Simulation summary

## MgFe2Al2GeV2O12 in R3, start: HSE06
spin-polarised G0W0 from HSE06 (with r2SCAN+U's spin-orbit coupling added) results
SOC-corrected G₀W₀ bandgap (HSE06 starting point): 2.16 eV
exchange splitting of the conduction band minimum from G0W0 on top of HSE06 including spin-orbit coupling: 1.95 eV
separation between the CBM and the lowest empty d state in spin-orbit-corrected one-shot GW starting from HSE06: 0.00 eV